Computed values

| Formula | Space group | observed | Method | Result |
|---|---|---|---|---|
| triclinic Bi8MnSb3S16Br4 | No. 2 | - | r2SCAN+rVV10 | density 6.27 g/cm³; energy above competing phases 34 meV/atom; cohesive energy 3.23 eV/atom; states at Fermi level 0.21 per eV per atom |
| triclinic BiAl7Si16O42(O2)3 | No. 1 | - | r2SCAN+rVV10 | density 3.09 g/cm³; energy above competing phases 95 meV/atom; cohesive energy 6.19 eV/atom |
| 413 MAX phase AlTi4N3 | - | density = 4.7 g/cm³ (413 MAX phase) | r2SCAN meta-GGA | density 4.81 g/cm³; energy above competing phases -23 meV/atom; cohesive energy 6.23 eV/atom; states at Fermi level 0.15 per eV per atom |
| rhombohedral BiGeTe3 | No. 148 | - | r2SCAN+rVV10 | density 6.51 g/cm³; energy above competing phases -30 meV/atom; cohesive energy 3.02 eV/atom |